Calculated properties

compound  symmetry  case  theory  remark  result  experiment
dimerized Si(100) (2×1) fully covered by OH/H pairs, one per dimer, with the OH groups in line along one side of the row  -  surface Si atom (bonded to O and 2 Si, and to O of the adsorbate; 1.4 Å below the adsorbate-free surface's top heavy atom) beside reacted benzaldehyde (inserted into a surface Si-Si bond), 0.85 nm⁻² coverage  PBEsol ΔSCF on r2SCAN+rVV10 geometries  its lab check passed, but had no case like this; other products may be lower  Si 2p3/2 XPS peak position on a binding-energy scale zeroed at the adsorbate-free surface's vacuum level and calibrated with one measured line 105.18 eV; XPS chemical shift of Si 2p3/2 from the substrate component 1.47 eV  -
Ir(111)-(2×2) with 0.25 ML of O in fcc sites  -  C atom (in CH3; bonded to 3 H, and to Ir of the surface; one of 2 alike) of reacted InMe3 (split into CH3In (on Ir) and 2 × CH3 (on Ir)), 0.98 nm⁻² coverage  r2SCAN ΔSCF on r2SCAN+rVV10 geometries  not checked against measurements; other products may be lower  ΔEB(C 1s) relative to gas-phase TMIn (C bound to 3 H and In), with Φ of the adsorbate-free surface added to the adsorbate's EB -0.86 eV; initial-state part of the C 1s shift (relative to C bonded to 3 H and In in gaseous InMe3, after adding the adsorbate-free surface's work function) 1.66 eV; final-state (screening) part of the C 1s shift (relative to C bonded to 3 H and In in gaseous InMe3, after adding the adsorbate-free surface's work function) -2.52 eV  -
InGaZnO₄ (amorphous, low density, 4.75 g/cm³)  -  Zn atom (bonded to 3 O; 3.21 Å from the defect) at an O vacancy holding one H (charge -1; as H on metal; the missing O was bonded to 1 In and 2 Ga; nearest metals Ga at 1.6 Å, Ga at 1.8 Å, In at 2.3 Å, Zn at 3.2 Å and Zn at 3.2 Å)  LAK on r2SCAN geometries  such values missed their lab check; a learned potential made the glass; metals trap two of the electrons, and in HSE06 such forms are almost never as stable as charge +1  ⁶⁷Zn C_Q 51.8 MHz  -
shorted MIM capacitor with a wurtzite Al₀.₆₇Sc₀.₃₃N(0001) dielectric and Al(111) electrodes  -  8 cation planes thick, ordered alloy with zigzag chains of the rarer cation, fcc Al strained to fit the film, abrupt single-domain model, with 1/3 O added for each outermost cation at its top interface, polarized away from the top interface, at the interface that the polarization points away from  r2SCAN+rVV10  not checked against measurements; an electrode reconstructed  area-normalised count of contacts from film oxygen to electrode aluminum 10.9 per nm²; shortest contact distance between film O and electrode Al atoms 1.81 angstrom; average O(film)–Al(electrode) bond length 1.82 angstrom; area-normalised count of contacts from film nitrogen to electrode aluminum 7.2 per nm²; shortest contact distance between film N and electrode Al atoms 1.85 angstrom; average N(film)–Al(electrode) bond length 1.85 angstrom  -
bare C54-TiSi2(001)  -  MoCl5 adsorbed on a full inhibitor layer of trimethoxy(propyl)silane (bound by Si(nPr)(OMe)3 → SiC5H13O2* + CH3O*; 1.3 per nm²), less one molecule per cell,, 1.57 nm² cell, gas at 10 Pa  transition-state theory on rev-vdW-DF2//r2SCAN+rVV10  not checked against measurements; the slab has a lower form; with estimated vibrations  log10 θeq of the intact molecule at 400 °C, neglecting reactions 0.0  -
clean Ru(0001)  -  (1,3-cyclohexadiene)(p-cymene)ruthenium adsorbed on a full inhibitor layer of acetylacetone (enol) (bound by Hacac → C5H7O2* + ½ H2; 2.5 per nm²), less one molecule per cell,, 1.57 nm² supercell  rev-vdW-DF2//r2SCAN+rVV10  not checked against measurements  molecular E_ads, negative for exothermic adsorption -0.87 eV  -
zincblende boron phosphide  F-43m, no. 216  Si at an interstitial site, charge state +2, free-carrier scattering neglected, defect concentration 1 × 10²⁰ cm⁻³, T = 300 K, RTA  r2SCAN + T-matrix and Boltzmann transport  this method missed its lab check on dopants that give free carriers  phonon frequency at 50% cumulative lattice thermal conductivity 3.3 THz; mean free path below which phonons carry 50% of the heat 1100 nm  -
SiO₂-on-silicon system with (001) substrate orientation  -  O atom (bonded to 2 Si at 1.62 to 1.63 Å with an angle of 131°; 3.3 Å from the defect's centre; 3.0 Å into the amorphous SiO2 from the interface) at a Si dangling bond (backed by three Si, a model of the Pb1 centre) with added SH (charge 0; 0.4 Å into the amorphous SiO2 from the interface) in a stack  HSE06 ΔSCF  atoms' shifts narrowly missed their lab check; one small model of the interface  O 1s binding energy shift relative to the average inside the defect-free amorphous SiO₂ -0.20 eV  -
beta-silicon nitride  P6₃/m, no. 176  P-for-Si substitution next to H at an interstitial site, charge -1, spin 1/2, about C1 symmetry, nucleus: N with 3 Si at 1.72 to 1.74 Å, 3.0 Å from the atom with the most spin  r2SCAN on HSE06 geometries  this charge is never the stable one; in a test radical the isotropic part was over 25% off the all-electron value  isotropic part of the nitrogen-14 hyperfine tensor 5.86 MHz; nitrogen-14 anisotropic hyperfine parameter (A∥ − a)/2 2.08 MHz  -
bond-breaking step that turns adsorbed CH₂CHNH₂ into adsorbed CHCHNH₂ plus hydrogen adatom on Al/Ni-terminated NiAl(110)  -  -  rev-vdW-DF2  this method missed its lab check  forward activation barrier from the adsorbed reactant 0.70 eV; ETS − E(gas-phase reactant) -0.17 eV  -
Ta(NMe2)5 adsorbed on bare α-quartz SiO2(0001), closed by siloxane bridges  -  coverage 0.70 × 10¹⁴ cm⁻², molecular state  ωB97M-V//r2SCAN+rVV10  not checked against measurements  binding energy to the surface (negative if bound) -0.75 eV  -
C at the coincidence-lattice interface between Rh(111) and Si-terminated 3C-SiC(111)  -  one solute atom per 0.75 nm², with SiC strained 0.7% and 0.7% to fit a 4:3 surface-cell match at 30° rotation  RPBE  the same calculation in r2SCAN missed its lab check; an idealized interface, with no sites tried inside the SiC; the conductor would break within itself first; includes a transfer of charge that parted faces wouldn't have  ΔW_sep per solute atom (Rice-Wang), solute on the SiC fracture surface, negative for embrittlement -0.02 eV  -
bare Mo(110)  -  tetrakis(dimethylamido)molybdenum adsorbed on a full inhibitor layer of butanethiol (bound by BuSH → C4H9S* + ½ H2; 5.9 per nm²), less one molecule per cell,, 1.54 nm² cell  optB88-vdW//r2SCAN+rVV10  not checked against measurements; its electronic state is in doubt  molecular E_ads, negative for exothermic adsorption -0.82 eV  -
H₂O(ads) on bare monoclinic-phase HfO₂(001)  -  coverage 0.95 per nm², reacted: split into OH (on Hf) and H (on O), 1 O-H bond opened  rev-vdW-DF2//r2SCAN+rVV10  the surface is metastable, as it has a lower form; other products may be lower  adsorption energy of the reacted state relative to the gas-phase molecule (negative if exothermic) -2.19 eV  -
the gas-phase dissociative ionization e⁻ + BCl(OH)2 → BCl(OH)⁺ + OH + 2 e⁻  -  -  CCSD(T)//ωB97X-D3(BJ)  not checked against measurements  0 K thermochemical limit for the reaction 13.37 eV  -
hydroxylated anatase TiO₂(001) slab with 4.7 terminally bound OH per nm² of surface  -  Cl atom (in Cl3Hf; bonded to Hf; Cl-Hf 2.35 Å; one of 2 alike) of the adsorbed product of the step O-H* + HfCl4 → O-HfCl3* + HCl, 0.78 nm⁻² coverage  r2SCAN ΔSCF on r2SCAN+rVV10 geometries  not checked against measurements; the real surface's full reconstruction is left out; the product may have lower forms  Cl 2p3/2 core-level shift with respect to Hf-bound Cl in gaseous HfCl₄ -2.33 eV; initial-state contribution to the chlorine 2p3/2 chemical shift from chlorine bonded to hafnium in HfCl₄ vapour -1.16 eV; final-state effect on the Cl 2p3/2 core-electron binding energy shift from Cl bonded to Hf in gaseous HfCl₄ -1.17 eV  -
PtSi  Pnma  (102) surface, outer planes as cut: Pt/Pt/Si/Pt at depths of 0.0/0.6/1.2/1.3 Å, axes: 5.7 × 3.6 × 6.0 Å  r2SCAN+rVV10//rev-vdW-DF2  not checked against measurements  E_vac − EF 4.73 eV  PtSi (Pnma): work function = 5.4 eV (300 K)
amorphous Al₂O₃ bearing 7.2 OH groups per square nanometer  -  surface O atom (bonded to H and Al, and to Al of the adsorbate; level with the adsorbate-free surface's top heavy atom) beside intact adsorbed Al(NMe2)3, 0.90 nm⁻² coverage  HSE06 ΔSCF on r2SCAN+rVV10 geometries  its lab check passed, but had no case like this; one small patch, and a learned potential made the glass; the surface is metastable, as it has a lower form; at best metastable, as a reacted form is lower; a bond of the surface opens  O 1s XPS peak position on a binding-energy scale zeroed at the adsorbate-free surface's vacuum level and calibrated with one measured line 538.21 eV; XPS chemical shift of O 1s from the substrate component 2.22 eV  -
NMe3 adsorbed on bare Cu(111)  -  coverage 1.14 × 10¹⁴ cm⁻², molecular state  r2SCAN+rVV10  -  net atoms-in-molecules (Bader) charge on the adsorbate 0.04 e; change in surface work function due to the adsorbate -1.21 eV  -
hexagonal La2O3  P-3m1  Mn on La's site, net spin 2 μB at charge +2 and 3 μB at charge +1  DD-r2SCAN  one charge is never the lowest (negative U); such barriers missed their lab check, and real ones can be far lower  Marcus-theory energy barrier to electron capture, initial charge +2 1.28 eV  -
the reaction CH2C* → CHC* + H* on Si-terminated Mo5Si3(110)  -  -  r2SCAN+rVV10//rev-vdW-DF2  the same calculation in rev-vdW-DF2 missed its lab check; the barrier may be too low, as DFT didn't follow the whole path  forward activation barrier from the adsorbed reactant 1.20 eV  -
gas-phase reaction Pt(C5Me5)2 → Pt(C5Me5) + C5Me5  -  -  a collision-limit estimate on ωB97M(2)//PBE0-D3(BJ)  not checked against measurements; far from the other functionals  log10 of an upper bound on the high-pressure rate constant in s⁻¹ at 200 °C -19.3; log10 of an upper bound on the high-pressure rate constant in s⁻¹ at 300 °C -12.1; log10 of an upper bound on the high-pressure rate constant in s⁻¹ at 400 °C -7.1  -
zinc-blende GaAs  F-43m  Cr on Ga's site, charge -1, 4 unpaired electrons, no free-carrier scattering, 1e20 defects/cm³, 300 K, relaxation-time approximation  HSE06 (partly with r2SCAN force constants) + T-matrix and Boltzmann transport  the same calculation in r2SCAN missed its lab check on dopants that give free carriers; the defect's scattering is probably a little low; leaves out scattering by the defect's spin or reorientation; rough, as its electronic state depends on the k-points  phonon frequency at 50% cumulative lattice thermal conductivity 2.7 THz; mean free path below which phonons carry 50% of the heat 68 nm  -
wurtzite GaN  P63mc  N on Ga's site, charge +1, C3v symmetry, local vibrational mode: the 5th highest of 5, 2-fold degenerate, in a phonon gap  r2SCAN  its lab check passed, but had no case like this  harmonic ¹⁴N → ¹⁵N isotope shift for the defect N atom -2.1 1/cm  -
the gas-phase addition MoO2Cl2 + CH3OH → MoO(CH3O)(OH)Cl2  -  -  ωB97M-V//ωB97X-D3(BJ)  not checked against measurements  reaction enthalpy ΔHr (298 K) -25.7 kJ mol⁻¹; molar Gibbs energy change on reaction at 100 °C and a pressure of 1 bar 35.6 kJ mol⁻¹; molar Gibbs energy change on reaction at 200 °C and a pressure of 1 bar 52.4 kJ mol⁻¹; molar Gibbs energy change on reaction at 300 °C and a pressure of 1 bar 68.9 kJ mol⁻¹; molar Gibbs energy change on reaction at 400 °C and a pressure of 1 bar 85.3 kJ mol⁻¹  -
a-InGaZnO (In:Ga:Zn = 10:1:1)  -  O atom (bonded to 2 In and 1 Ga; 3.73 Å from the defect) at interstitial H (charge -1; as a hydroxyl; nearest metals In at 2.4 Å, In at 2.5 Å, In at 2.6 Å, In at 2.9 Å and In at 3.1 Å)  r2SCAN  not checked against measurements; a learned potential made the glass; it may ionize in a larger cell; metals trap two of the electrons, and in HSE06 such forms are almost never as stable as charge +1; without the cell's charged background, about 0.2 eV higher per unit of positive charge; with the core hole its sign may differ  initial-state O 1s core-level binding energy shift relative to the O average in the defect-free film 0.41 eV; O 1s binding energy shift without final-state effects, relative to the same atom in the absence of the defect 0.25 eV  -
monoclinic ZrO2  P21/c  interstitial Ge, in the lowest form on its migration path  r2SCAN  a rival form or path lies close; not checked against measurements  lowest diagonal component of the elastic dipole tensor in its principal axes, for charge state +4 and a Fermi level at the valence band edge (positive if it swells the crystal) 1.6 eV; middle eigenvalue of the elastic dipole tensor, charge state +4, EF at the valence band maximum (positive for lattice expansion) 14.1 eV; highest elastic dipole principal value for the defect with charge +4, Fermi level at the top of the valence band (expansion positive) 25.8 eV  -
the reaction CCHCHCC* → CHCHCC* + C* on Mo/N-terminated β-Mo2N(001)  -  -  harmonic transition-state theory on RPBE//rev-vdW-DF2  -  log10 of the forward rate constant in s⁻¹ at 200 °C 1.8; log10 of the forward rate constant in s⁻¹ at 300 °C 3.6; log10 of the forward rate constant in s⁻¹ at 400 °C 4.9; log₁₀(k_−1/s⁻¹), reverse step, per site with θ = 1 for each reacting adsorbate, T = 300 °C 1.1  -
wurtzite Al0.67Sc0.33N with O on 6.25% of the anion sites and compensating vacancies on 2.08% of the cation sites  -  stress-free, one quasi-random Al31Sc16N45O3 cell  r2SCAN+rVV10  this method missed its lab check  squared thickness-mode coupling factor k_t² 19.8 %  -
isolated neutral Sb–Pb atom pair  -  ΔE = E_pair − ΣE_atom, lowest electronic state identified  scalar-relativistic MP2  not checked against measurements; lacks spin-orbit coupling, which matters here  V(r = 2 Å) 2.747 eV; V(r = 2.2 Å) -0.286 eV; V(r = 2.4 Å) -1.685 eV  -
(Mg, W)-codoped t-Hf₀.₅Zr₀.₅O₂ (P42/nmc) with dopants on 3.12% and 3.12% of cation sites, respectively  -  σ = 0, single SQS configuration, Hf₁₅Zr₁₅MgWO₆₄  PBEsol  the same calculation in r2SCAN+rVV10 missed its lab check; the cell is held, and may deform if free; linear only in small fields; functionals disagree widely; the atoms moved further after the cell was relaxed, which leaves some stress  mean strain-clamped static permittivity, electronic plus ionic 71.8; lowest principal static κ at fixed strain 20.2; intermediate principal low-frequency dielectric constant at constant strain, ionic plus electronic 77.3; greatest principal value of the static relative permittivity tensor at zero strain change 118.0  -
an O vacancy near the interface of amorphous Al2O3 on amorphous SiO2  -  5.2 Å into the amorphous Al2O3 from interface 1, at a site bonded to 4 Al  TASK  one site in one model; includes a wider rearrangement of the stack; not converged with the cell's size; the same calculation in HSE06 missed its lab check  effective U for charge state 0 1.26 eV  -